Computed values

r2SCAN, against HSE06's band edges gives H at an interstitial site (H_i) in BeCd4Te5 (space group Imm2) a defect's donor level, below the conduction-band bottom of 0.90 eV, an interstitial hydrogen's acceptor level above the valence-band top of 0.87 eV and a defect's deepest level, from the nearer band edge of 0.87 eV.

r2SCAN+rVV10, against HSE06's band edges predicts that H at an interstitial site (H_i) in AgLiI2 (space group I41/amd) has a defect's donor level, below the conduction-band bottom of 1.20 eV, an interstitial hydrogen's acceptor level above the valence-band top of 1.21 eV and a defect's deepest level, from the nearer band edge of 1.20 eV.